- Rb2SbB3O8 [P21/c]: DFT (r2SCAN) shortest B–O distance 1.36 Å, shortest Sb–O distance 1.94 Å, shortest Rb–O distance 2.72 Å
- SnAl2Au2 [P63/mmc]: DFT (r2SCAN) shortest Au–Al distance 2.54 Å, shortest Au–Sn distance 2.87 Å
- PuTh2Ca3N6 [C2/m]: DFT (r2SCAN) shortest Pu–N distance 2.39 Å, shortest Th–N distance 2.47 Å, shortest Ca–N distance 2.57 Å
- MnTaB4 [P6/mmm]: DFT (r2SCAN) B–B nearest-neighbor distance 1.75 Å, shortest Mn–B distance 2.33 Å, shortest Ta–B distance 2.43 Å
- Au3Pt2Sr [P6/mmm]: DFT (r2SCAN) shortest Pt–Au distance 2.76 Å, shortest Sr–Pt distance 3.23 Å
- Ga4CuY [Cmcm]: DFT (r2SCAN) shortest Cu–Ga distance 2.41 Å, Ga–Ga nearest-neighbor distance 2.62 Å, shortest Y–Ga distance 2.89 Å
- Co2Ti3VP6O24 [P1]: r2SCAN+U shortest P–O distance 1.49 Å, shortest Ti–O distance 1.87 Å, shortest V–O distance 1.92 Å, shortest Co–O distance 2.13 Å
- Ni2Zr2Ge [P4/mbm]: DFT (r2SCAN) Ni–Ni nearest-neighbor distance 2.44 Å, shortest Zr–Ni distance 2.57 Å, shortest Ni–Ge distance 2.70 Å